## Ga1 P1, P-site B, charge state -2, free-carrier scattering neglected
HSE06 (partly with r²SCAN force constants) + T-matrix and Boltzmann transport results
remark: the same calculation in r2SCAN missed its lab check on dopants that give free carriers; the defect's scattering is probably a little low
threshold defect concentration (10% decrease in lattice thermal conductivity κ_lat, 300 K): 3.3e+19 per cm³
threshold defect concentration (50% decrease in lattice thermal conductivity κ_lat, 300 K): 5.4e+20 per cm³

## 3C-SiC (F-43m), Sr on C's site, charge +4, no free-carrier scattering
HSE06 (partly with r²SCAN force constants) + T-matrix and Boltzmann transport results
remark: the same calculation in r2SCAN missed its lab check on dopants that give free carriers; the defect's scattering is probably a little low; from a small supercell, whose images affect the defect strongly; rough, as an atom is too loosely held to be harmonic
threshold defect concentration (10% decrease in lattice thermal conductivity κ_lat, 300 K): 2.2e+18 per cm³
threshold defect concentration (50% decrease in lattice thermal conductivity κ_lat, 300 K): 3.5e+19 per cm³

## beta-Ga2O3 (C2/m, no. 12), O vacancy, threefold-coordinated O site with two tetrahedral Ga neighbors, neutral charge state, directionally averaged
HSE06 (partly with r²SCAN force constants) + T-matrix and Boltzmann transport results
remark: the same calculation in r2SCAN missed its lab check; a lower structure may have been missed; this charge state may not be the stable one
threshold defect concentration (10% decrease in lattice thermal conductivity κ_lat, 300 K): 1.1e+20 per cm³

## Al1 N1, N-site Cl, isotropic average, charge-neutral defect, Cl displaced from the lattice site after relaxation
PBEsol (partly with r²SCAN force constants) + T-matrix and Boltzmann transport results
remark: the same calculation in r2SCAN missed its lab check; the change in the bonds probably reaches beyond the atoms calculated
threshold defect concentration (10% decrease in lattice thermal conductivity κ_lat, 300 K): 1.6e+18 per cm³
threshold defect concentration (50% decrease in lattice thermal conductivity κ_lat, 300 K): 2.6e+19 per cm³

## As1 Ga1, Ga-site Al, charge-neutral
r²SCAN + T-matrix and Boltzmann transport results
remark: this method missed its lab check
threshold defect concentration (10% decrease in lattice thermal conductivity κ_lat, 300 K): 6.6e+19 per cm³

## Ga1 In1 O4 Zn1 (R3m, no. 160), Ga-site Na, ordered host, defect charge -2, carrier scattering of phonons omitted, direction-averaged
HSE06 (partly with r²SCAN force constants) + T-matrix and Boltzmann transport results
remark: the same calculation in r2SCAN missed its lab check on dopants that give free carriers; the defect's scattering is probably a little low; the real, disordered material conducts heat much less well
threshold defect concentration (10% decrease in lattice thermal conductivity κ_lat, 300 K): 6.5e+19 per cm³

## cubic diamond (C), Hf on a lattice site, charge-neutral
HSE06 (partly with r²SCAN force constants) + T-matrix and Boltzmann transport results
remark: the same calculation in r2SCAN missed its lab check; from a small supercell, whose images affect the defect strongly
threshold defect concentration (10% decrease in lattice thermal conductivity κ_lat, 300 K): 6.6e+17 per cm³
threshold defect concentration (50% decrease in lattice thermal conductivity κ_lat, 300 K): 1.1e+19 per cm³